DFT results

| crystal | space group | case | functional | result |
|---|---|---|---|---|
| rhombohedral Ca₃Bi₆Te₂Cl₈ | R3̄m | - | r2SCAN+rVV10 | energy of formation -1.49 eV per atom |
| tetragonal RbTl₄Br₅ | P4/mmm | start: r²SCAN | GW (G0W0 from r2SCAN) | theoretical band gap 3.64 eV |
| trigonal CaAlSiH | P3m1 | - | HSE06 | theoretical band gap 0.86 eV |
| orthorhombic Rb₂CrBr₂Cl₂ | Cmce | - | r2SCAN+U | shear modulus 9 GPa; Young's modulus 22 GPa |
| Er3Mo2B10 | P6/mmm | - | PBE | energy of formation -0.58 eV per atom |
| orthorhombic EuRuGa₂ | Cmcm | - | r²SCAN | energy of formation -0.45 eV per atom |
| rhombohedral PoTe | R3 | - | r2SCAN+rVV10 | volume 36.6 Å³ per atom |
| orthorhombic RbAu₄InS₄ | F222 | - | r2SCAN+rVV10 | volume 25.1 Å³ per atom |
| chalcopyrite MgSiN2 | I-42d | - | r²SCAN | net moment 0.00 μB per atom |
| orthorhombic NaBeH₃ | P2₁2₁2₁ | - | HSE06 | theoretical band gap 6.32 eV |
| hexagonal Ba₅Mo₂Tc₂O₁₅ | P6₃/mmc | - | r2SCAN+U | energy of formation -2.62 eV per atom |
| rhombohedral MnPdCl₆ | R3̄ | - | r2SCAN+U | volume 22.1 Å³ per atom |
| rhombohedral Zr₂PTe₂ | R3̄m | - | r²SCAN | density 5.97 g/cm³; energy above competing phases -19 meV/atom; cohesive energy 5.14 eV/atom; states at Fermi level 0.33 per eV per atom |
| monoclinic CoCr₄VS₈ | P2/m | - | r²SCAN | volume 16.6 Å³ per atom |
| orthorhombic Ca(N₃)₂ (calcium azide) | Fddd | - | r²SCAN | volume 13.2 Å³ per atom |
| Rb2SrHfO4 | P2/c | compare: mixture | LDA | volume in LDA 16.13 Å³ per atom; formation energy in LDA -2.839 eV per atom |